First-principles data

Crystal; Case; Method; Remark; Isotropic ⁹⁵Mo hyperfine coupling a [MHz]; Axial ⁹⁵Mo hyperfine coupling b (A∥ = a + 2b) [MHz]
monoclinic zirconia; Mo-on-Zr substitution, charge -1, spin 3/2, about C1 symmetry, nucleus: Mo with 6 O at 2.03 to 2.25 Å, part of the defect and with the most spin; DFT-HSE06; "transition-metal guests' couplings missed their lab check; the orbital term is left out, and may be large"; 93.2; -2.07